PBEsol gives a neutral Mg-on-Cd antisite defect (site 2 of 2) in monoclinic ordered Mg0.5Cd0.25Zn0.25O (space group #6) (32-atom cell) a theoretical largest gap near E_F of 1.247 eV and a theoretical E_gap (HOMO-LUMO) of 1.247 eV.
r2SCAN+SOC gives neutral H in an interstitial position in rhombohedral Ta2W4Mo (space group #166) (28-atom cell) a density of electronic states g(E) within roughly 0.4 eV on either side of the Fermi level of 0.352 states/eV per atom.
AM05 gives Sn substituting for In (site 1 of 3) in ScIn3GaN5 (space group R3m) (1 in 9) a theoretical largest gap near E_F of 0.345 eV and a theoretical E_gap (HOMO-LUMO) of 0.000 eV.
MACE-MPA-0 (machine-learned potential) gives a neutral Ga-site vacancy (site 2 of 4) in tetragonal Ce2NiGa10 (space group #139) (26-atom cell, from the pure elements) an E_f of 0.2 eV.
HSE06 gives hexagonal IrB3 (space group #187) (remark: doubtful: it includes the strain energy of another functional's geometry) a formation energy per atom of 0.0 eV/atom.
HSE06 gives Zn on the Ru site in B2 ruthenium monosilicide (1 in 16) (remark: doubtful: it includes the strain energy of another functional's geometry) an energy of substitution of 4.2 eV.
r2SCAN predicts that a (010) slab of monoclinic Ba2RuO2Se2 (space group #12) (4.0 Å film) has an average nearest-neighbour interatomic distance of 2.208 Å, a slab thickness between the outermost nuclei of 2.245 Å and a separation of the closest pair of atoms of 1.895 Å.
r2SCAN gives the (11-20) surface of GaAl2As3 (space group P3m1) (6.0 Å film) an E_vac − E_VBM of 5.5 eV.
HSE06 predicts that tetragonal ordered Mg0.25Cd0.25Zn0.5O (space group #119) has a unit-cell parameter a of 4.425 Å, a unit-cell parameter c of 8.669 Å, a theoretical density of 6.485 g/cm3, an average nearest-neighbour interatomic distance of 2.116 Å and a separation of the closest pair of atoms of 2.029 Å.
HSE06 gives Y on the Au site in A15 V3Au (1 in 8) a density of electronic states g(E) within roughly 0.4 eV on either side of the Fermi level of 0.754 states/eV per atom.
TM predicts that the (100) surface of VCrFe (space group P4/nmm) (7.1 Å film) (remark: doubtful: it includes the strain energy of another functional's geometry) has a surface energy of 3.6 J/m2.
vdW-DF2 gives orthorhombic ZrSe5 (space group #63) a formation energy per atom of -0.7 eV/atom.
MACE-MPA-0 (machine-learned potential) predicts that monoclinic RhAsP (space group #14) has a formation energy per atom of -0.6 eV/atom.
r2SCAN+D3(BJ) gives Cd on the Ga site (site 3 of 6) in trigonal Ga3N2As (space group #156) (1 in 18) a density of electronic states g(E) within roughly 0.4 eV on either side of the Fermi level of 0.064 states/eV per atom.
PBEsol predicts that neutral interstitial Sr in rhombohedral SrPtCuZn (space group #160) (32-atom cell, from the pure elements) has an E_f of 1.6 eV.
HSE12s gives a neutral Ti-site vacancy (14-fold site) in orthorhombic Ti3Fe (space group #63) (24-atom cell) a density of electronic states g(E) within roughly 0.4 eV on either side of the Fermi level of 0.833 states/eV per atom.
LDA predicts that Mo on the Ta site in cubic Ba2TiTaO6 (space group #225) (1 in 4) has a density of electronic states g(E) within roughly 0.4 eV on either side of the Fermi level of 0.234 states/eV per atom and a maximum site-projected spin moment of 0.758 μB.
HISS+SOC gives a (100) slab of tetragonal CaPt2Ga2 (space group #129) (6.1 Å film) a density of electronic states g(E) within roughly 0.2 eV on either side of the Fermi level of 0.221 states/eV per atom.
WC predicts that Ga on the Ge site in hexagonal Bi2Ge3O9 (space group #176) (1 in 6) (remark: doubtful) has a total magnetic moment per cell of 0.377 μB and a maximum site-projected spin moment of 0.026 μB.
r2SCAN predicts that a neutral In-site vacancy in cubic Ni4AuIn (space group #216) (24-atom cell, from the pure elements) (remark: not the ground state; doubtful) has an E_f of 2.2 eV.
HSE06 predicts that Te on the Mg site in hexagonal MgMoN2 (space group #194) (1 in 8) (remark: doubtful: it includes the strain energy of another functional's geometry) has an energy of substitution of 10.2 eV.
HSE06 predicts that a (001) slab of monoclinic Hf2Ni3Cu4 (space group #12) (6.0 Å film) has a theoretical band-gap energy of 0.0 eV.
r2SCAN+rVV10 predicts that N on the O site (next to 1 Fe) in orthorhombic Sr4FeSbO8 (space group #65) (1 in 16) (remark: not the ground state) has a total magnetic moment per cell of 9 μB and a maximum site-projected spin moment of 4.005 μB.
MACE-MPA-0 (machine-learned potential) gives hexagonal hafnium monoxide (space group #189) an atomic volume of 13 Å3/atom.